DFT results

gas-phase dissociative ionization e⁻ + InH3(py) → InH2(py)⁺ + H + 2 e⁻, py: pyridine
functional: r2SCAN-D4//ωB97X-D3(BJ)
remark: not checked against measurements
thermochemical threshold E_th(0 K): 8.32 eV

gas-phase dissociative ionization e⁻ + CF3C≡CF → C3F3 + F⁺ + 2 e⁻, parent molecule: tetrafluoropropyne
functional: ωB97M-V//ωB97X-D3(BJ)
thermochemical threshold E_th(0 K): 22.41 eV